Within HSE06, an Au substitutional neighboring a Ge substitutional in silicon (Si) (charge +1, spin 1, about Cs symmetry, nucleus: Au with 3 Si at 2.43 Å and 1 Ge at 2.57 Å, part of the defect and with the most spin) (remark: transition-metal guests' couplings missed their lab check; the ground state is unsure; the orbital term is left out, and may be large) is found to have a ¹⁹⁷Au Fermi contact term a_iso of -41.0 MHz and a ¹⁹⁷Au hyperfine anisotropy parameter (A∥ − a_iso)/2 of -10.1 MHz.